Simulation summary

Task: estimate the r2SCAN molecular dynamics result for the recoil ejection of Cl from the surface of hydrogen-terminated silicon (111) surface (one H per topmost atom) after uptake of 0.9 HCl per square nanometer (primary knock-on atom Cl, 0.15 Å deeper than the outermost atom, 1 Cl–Si bond to the slab, directed along the normal toward vacuum, 1.15 nm² cell, 0 K) (remark: not checked against measurements).
Answer: estimated outward translational energy of the desorbed Cl atom after a recoil of 4.902 eV 0.16 eV and estimated outward translational energy of the desorbed Cl atom after a recoil of 6.13 eV 1.57 eV